Calculated properties

| compound | space group | method | mean atomic volume [Å^3/atom] |
|---|---|---|---|
| triclinic CsTlSn$_{2}$Se$_{6}$ | P1, No. 1 | HSEsol | 32 |
| monoclinic KMn$_{3}$O$_{6}$ | Cm, No. 8 | r2SCAN+U | 14 |
| rhombohedral CsInS$_{2}$ | R$\bar{3}$m, No. 166 | r2SCAN+rVV10 | 27 |
| orthorhombic CaOsRh$_{2}$B$_{2}$ | Cmmm, No. 65 | r2SCAN | 13 |